Simulation summary

Q: What does r2SCAN give for Ag6InSr2 (#164)?
A: The E_f is -0.24 eV atom⁻¹.

Task: estimate the r2SCAN+D3(BJ) result for AsMgSe3 (#148).
Answer: median optical transition energy 4.761 eV

Q: What does HLE16 give for SSe4Sn5 (#12) (remark: doubtful)?
A: The conduction-band effective mass is 0.14 m₀.

Task: estimate the HSE06 result for the (11-20) facet of BeSe2TeZn2 (#156) (8.0 Å film).
Answer: calculated band gap 2.99 eV

Task: estimate the PBEsol result for the (100) facet of Cd2SeTe2Zn (#119) (11.0 Å film).
Answer: conduction band minimum below the vacuum level 4.04 eV

Q: What does HSEsol give for MnS6Te2 (#12)?
A: The max. atomic spin moment m_s is 3.410 μ_B.

Task: estimate the optPBE-vdW result for the (001) facet of MoTa6 (#139) (11.5 Å film).
Answer: work function φ 4.08 eV

Task: estimate the LDA result for a neutral aluminum vacancy defect (Vac_Al) in AlCo2SbTa2 (#122) (24-atom cell, from the pure elements) (remark: doubtful: it includes the strain energy of another functional's geometry).
Answer: defect formation enthalpy ΔH_f 5.61 eV

Task: estimate the PET-OMat-S (machine-learned potential) result for Mg4ZnIn5 (P4/mmm) (remark: doubtful: it relaxed to a cell whose proportions differ from the given one's by over 8%; without LO-TO splitting).
Answer: highest Γ-point phonon frequency 183 cm-1

Q: What does PBEsol give for Cu3La (#194)?
A: The compression modulus is 79 GPa.

Q: What does r2SCAN give for a neutral iron-on-platinum antisite (Fe_Pt) in Fe3Pd2Pt (#47) (36-atom cell)?
A: The N(E) within ~0.4 eV of E_F is 0.676 states/eV per atom, the spin polarization near E_F is -62.86 %, the total spin magnetic moment of the cell is 65.69 μ_B and the max. atomic spin moment m_s is 3.312 μ_B.

Q: What does r2SCAN-L give for zirconium incorporated on the niobium sublattice (Zr_Nb) (site 4 of 4) in MgNb4O10 (#1) (1 in 8) (remark: doubtful: it includes the strain energy of another functional's geometry)?
A: The ΔE_sub is -2.13 eV.

Task: estimate the SG4 result for HfP2Sb2Zr3 (#156).
Answer: N(E) within ~0.2 eV of E_F 0.229 states/eV per atom

Q: What does PBEsol give for arsenic incorporated on the germanium sublattice (As_Ge) (site 1 of 5) in C3Ge5Si4Sn4 (#1) (1 in 10)?
A: The N(E) within ~0.4 eV of E_F is 0.165 states/eV per atom.

Task: estimate the PBEsol result for AlCFeLa2 (#123).
Answer: V/N 20.6 Å³/atom

Q: What does PBEsol give for Pb substituting for Al in Pd3Al (I4/mcm) (1 in 8)?
A: The ΔE_sub is 1.87 eV.